Computed values

* TaPt5 in Cmmm: r2SCAN+rVV10 electronic density of states near the Fermi level (within about 0.2 eV) 0.684 states/eV per atom
* Nb₂PtAl₃ in Cmmm, #65, biaxially strained by +2% in the (001) plane, cell otherwise fixed: r²SCAN electronic density of states near the Fermi level (within about 0.2 eV) 0.380 states/eV per atom, E_strained − E_unstrained 14.53 meV atom⁻¹, mean biaxial stress (tension positive) 6.857 GPa
* NbMo₂C₂ in R-3m, #166: HISS electronic density of states near the Fermi level (within about 0.2 eV) 0.349 states/eV per atom
* Ti₃Nb₃Pt₂ in Pmm2, #25: GGA-PBEsol electronic density of states near the Fermi level (within about 0.2 eV) 0.675 states/eV per atom, modulus of rigidity (Hill average) 97.08 GPa, E_Hill 251.0 GPa, isotropic Poisson ratio (VRH) 0.293, longitudinal sound velocity v_l (polycrystalline) 5.641 km s⁻¹, transverse wave speed c_T in a polycrystalline solid 3.054 km s⁻¹